Within PBE0-D3(BJ)//ωB97X-D3(BJ), the gas-phase dissociative ionization e⁻ + CF2ClCF2Cl → CF2ClCF2⁺ + Cl + 2 e⁻ (parent molecule: 1,2-dichlorotetrafluoroethane) is found to have a thermochemical threshold energy at 0 K of 12.41 eV.

Within binary-encounter-Bethe (BEB) theory on Hartree-Fock orbitals with an ωB97M-V threshold, gaseous Si(NMe2)4 (name: tetrakis(dimethylamino)silane) (remark: not checked against measurements) is found to have a total electron-impact ionization cross section at 8 eV of 0.0413 Å², a total electron-impact ionization cross section at 10 eV of 0.608 Å², a total electron-impact ionization cross section at 12 eV of 1.76 Å², a total electron-impact ionization cross section at 15 eV of 4.11 Å², a total electron-impact ionization cross section at 20 eV of 11.0 Å² and a total electron-impact ionization cross section at 30 eV of 21.8 Å².

The etch step (*N)2(*NH)SiF + H2O(g) → (*N)2SiF(OH)···*NH2 (H2O adding across the Si-N back bond (to *NH)) on β-Si₃N₄(0001) slab capped with 6.0 OH/nm² and 6.0 NH/nm² (in-plane cell area of 1.50 nm²) was studied in r²SCAN+rVV10 (remark: the surface is metastable, as it has a lower form), where its Si-O distance at the transition state (a bond that the reaction forms) equals 1.83 Å, its N-H distance at the transition state (a bond that the reaction forms) equals 1.33 Å, its O-H distance at the transition state (a bond that the reaction breaks) equals 1.17 Å and its lower bound on the transition state's imaginary frequency equals 1150 cm-1.

Within RPBE//rev-vdW-DF2, CCCCO* → CCC* + CO* on Mo(110) (remark: not checked against measurements) is found to have a reaction energy (each species adsorbed separately) of -0.50 eV.

Within DFT (PBEsol), S on the Si site at the (110) twin boundary in MnP-type NiSi (1 solute atom per 0.68 nm²) (remark: not checked against measurements) is found to have a segregation energy from a substitutional site in bulk NiSi (negative if bound) (most stable site) of -0.24 eV.

Within r2SCAN meta-GGA, wurtzite AlN with Sc on 33.3% of the cation sites ((0001) film at +3% biaxial strain, one quasi-random Al32Sc16N48 cell, single domain) (remark: not checked against measurements; functionals disagree widely) is found to have a piezoelectric constant d33,f of a clamped film (along its normal) of 24.74 pm/V.

Within rev-vdW-DF2, an ordered monolayer of the thiol C4H10S (R-SH → RS* + ½ H2, R = butyl) on clean Co(0001) (4.76 × 10¹⁴ molecules/cm², 1 per cell) (remark: not checked against measurements; uncertain by about 0.2 μB) is found to have a change in the ferromagnetic slab's spin moment on coating of -0.6 μB per molecule.

the elementary step CH₂OH* → CHOH* + H* at the Co/Si-terminated (110) surface of CoSi₂ was studied in RPBE//rev-vdW-DF2 (remark: not checked against measurements), where its reaction energy (each species adsorbed separately) equals 0.22 eV.